α-LiO5PV | r2SCAN+U | C24 -8.7 GPa | C25 3.7 GPa | C26 -16.1 GPa | C34 -10.2 GPa | C35 -6.7 GPa | C36 0.2 GPa
AlSn3Sr2 (Cm) | DFT (r2SCAN) | C11 69.9 GPa | C12 30.9 GPa | C13 18.2 GPa | C22 69.7 GPa | C23 40.1 GPa | C33 48.6 GPa